DFT results

crystal, symmetry, case, method, result
AuAg, Pm-3m, -, DFT (PBEsol), volume per atom 16.9 Å³/atom
Pb10Ca3Sr3, #5, at the lattice parameters of Sr3Ca3Sn10, DFT (PBEsol), density of states N(E) averaged over approximately EF ± 0.4 eV 0.452 states/eV per atom
Ti2HfSiC4, #156, -, RPA@r2SCAN, E_form -0.19 eV per atom
Al2In3P5, #12, -, r2SCAN meta-GGA, volume per atom 18.9 Å³/atom